Q: What does DFT (r2SCAN) give for the Mössbauer signal from 121Sb nuclei in BaPd2Sb2 [P4/nmm, tetragonal]?
A: The ⟨δ⟩ relative to InSb is 0.10 mm/s.

Q: What does DFT (r2SCAN) give for Sr7NbSi2N9 [P21/m]?
A: The electron effective mass along b is 0.38 m_0, the effective electron mass at 10° to the [10−1] direction is 0.84 m_0 and the electron effective mass at 24° from the normal to the bc plane is 2.4 m_0.

Task: estimate the r²SCAN+rVV10 result for Na4Dy3ScTe8 [R-3m, rhombohedral].
Answer: nearest-neighbour bond length d(Sc–Te) 2.98 Å, nearest-neighbour bond length d(Dy–Te) 3.06 Å and nearest-neighbour bond length d(Na–Te) 3.18 Å

Q: What does DFT (r2SCAN) give for Ca3(SeO4)(TeO3)2 [P21]?
A: The ⟨q_Bader⟩(Ca) is 1.65 e, the ⟨q_Bader⟩(Te) is 2.34 e, the ⟨q_Bader⟩(Se) is 2.99 e and the ⟨q_Bader⟩(O) is -1.26 e.

Q: What does DFT (r2SCAN) give for Mg2ZrFeRh4 [P4/mmm, tetragonal] (remark: metallic, and in good metals electrons carry most of the heat)?
A: The B/G ratio is 2.03, the speed of longitudinal sound waves is 5.73 km s⁻¹, the vt is 3.12 km s⁻¹, the average sound velocity is 3.48 km s⁻¹, the Debye temperature TD is 421 K and the glass limit of κ_lat is 1.1 W/mK.

Q: What does DFT (r2SCAN) give for Y2RuGe2 [C2/m, monoclinic]?
A: The nearest-neighbour bond length d(Ru–Ge) is 2.44 Å and the nearest-neighbour bond length d(Y–Ge) is 2.92 Å.

Task: estimate the DFT (r2SCAN) result for Ti2Au6Al [P4_2/mnm, tetragonal].
Answer: unscreened free-carrier plasma energy ħω_p 3.11 eV, minimum principal-axis bare plasma energy ħω_p,min 2.85 eV, position of the lowest plasmon resonance 10.98 eV, solar absorptance at zero transmittance 46 %, visible light transmittance of a 10 nm film 31 % and width of the hyperbolic region 0.00 eV

Task: estimate the r²SCAN+rVV10 shifted to the HSE06 gap result for C15H12Br2O [Cc, monoclinic].
Answer: E_onset (direct absorption, α = 1/μm) 3.91 eV, computed absorption onset energy minus bandgap 0.05 eV, E_onset (direct absorption, α = 10/μm) 4.10 eV, α at 589 nm (direct transitions only) 0.00 per μm and photovoltaic efficiency limit of a 0.5 μm film from direct optical transitions 0.1 %

Task: estimate the DFT (r2SCAN) result for ScIr2PdB [P4/mmm, tetragonal].
Answer: volume-normalised absorption cross-section of a small spherical particle in water over 400–700 nm 10 μm²/μm³ and volume-normalised absorption cross-section of a small spherical particle in water over 700–1350 nm 3.8 μm²/μm³

Task: estimate the DFT (r2SCAN) result for Sc2NiGa8 [P4/mmm, tetragonal].
Answer: Sc 3d partial density of states at the Fermi level per eV per Sc atom 0.41, Ni 3d partial density of states at the Fermi level per eV per Ni atom 0.30, Ga 4s partial density of states at the Fermi level per eV per Ga atom 0.072 and Ga 4p partial density of states at the Fermi level per eV per Ga atom 0.17

Task: estimate the r²SCAN+rVV10 shifted to the HSE06 gap result for Fr6PoO6 [R-3].
Answer: RI (long-wavelength limit) 2.00, ε∞ 4.00, refractive index at 589 nm 2.09, long-wavelength birefringence 0.003, double refraction for 589 nm light 0.004 and E_onset (direct absorption, α = 1/μm) 2.86 eV

Task: estimate the r²SCAN+U result for Tl4PbPu3O12 [Im-3m, cubic].
Answer: Pu spin moment magnitude (with SOC) 1.79 Bohr magnetons

Task: estimate the r²SCAN shifted to the HSE06 gap result for Bi2PdO4 [P4/ncc, tetragonal].
Answer: computed absorption onset energy minus bandgap 1.07 eV, E_onset (direct absorption, α = 10/μm) 3.59 eV, α at 589 nm (direct transitions only) 0.00 per μm and photovoltaic efficiency limit of a 0.5 μm film from direct optical transitions 6.1 %

Task: estimate the r²SCAN+rVV10 result for SnCl4·8H2O [C2/c, monoclinic].
Answer: 5s orbital population per Sn atom (occupied states) 0.9, centroid of the occupied Sn 5s PDOS (E_VBM = 0) -7.61 eV, 5p orbital population per Sn atom (occupied states) 1.1, centroid of the occupied Sn 5p PDOS (E_VBM = 0) -3.27 eV, 2p orbital population per O atom (occupied states) 5.0 and centroid of the occupied O 2p PDOS (E_VBM = 0) -3.48 eV

Task: estimate the DFT (r2SCAN) result for YMg2Cu2 [P2_1/m, monoclinic].
Answer: plasma frequency ωp 3.99 eV, Fermi velocity vF (rms) 5.04 ×10⁵ m/s, ρ0 × λ 16.9 ×10⁻¹⁶ Ω m², smallest principal plasma frequency 3.57 eV, ħω_p (max) 4.38 eV and ρλ product along the best axis 14.7 ×10⁻¹⁶ Ω m²

Task: estimate the DFT (r2SCAN) result for GaAl14Ge [Amm2, orthorhombic].
Answer: electronic DOS at the Fermi energy 0.37 per eV per atom